Calculated properties

SiO2 (amorphous, 4.1 surface F per nm²), Cl atom (in CH3AlCl; bonded to Al) of reacted AlMe2Cl (split into CH3AlCl (on O) and CH3 (on Si)), θ = 0.69 nm⁻² | HSE06 ΔSCF on r2SCAN+rVV10 geometries (remark: its lab check passed, but had no case like this; one small patch, and a learned potential made the glass; the surface is metastable, as it has a lower form; other products may be lower) | core-level Cl 2p3/2 binding energy (from the vacuum level of the adsorbate-free surface, calibrated to one measured line): 204.87 eV
Ru(0001), with a quarter layer of O in hcp hollows (2×2), Cl atom (bonded to 3 Ru of the surface) of the adsorbed product of the step HfCl4 → HfCl3* + Cl*, coverage 0.99 per nm² | RPBE ΔSCF on r2SCAN+rVV10 geometries (remark: its lab check passed, but had no case like this; the product may have lower forms) | core-level Cl 2p3/2 binding energy (from the Fermi level, calibrated to one measured line): 198.56 eV
hydroxylated monoclinic HfO2(-111), with 2.3 terminal OH and 2.3 bridging OH per nm², Cl atom (bonded to Mo) of intact adsorbed MoO2Cl2, coverage 0.76 per nm² | HSE06 ΔSCF on r2SCAN+rVV10 geometries (remark: its lab check passed, but had no case like this) | core-level Cl 2p3/2 binding energy (from the vacuum level of the adsorbate-free surface, calibrated to one measured line): 204.11 eV
hydroxylated α-Al2O3 (0001) facet with bridge-bonded OH at a surface concentration of 15.3/nm², Cl atom (in Cl3Hf; bonded to Hf; accepting an H bond from O; Cl-Hf 2.44 Å) of the adsorbed product of the step O-H* + HfCl4 → O-HfCl3* + HCl, θ = 0.73 nm⁻² | HSE06 ΔSCF on r2SCAN+rVV10 geometries (remark: its lab check passed, but had no case like this; the product may have lower forms) | core-level Cl 2p3/2 binding energy (from the vacuum level of the adsorbate-free surface, calibrated to one measured line): 202.43 eV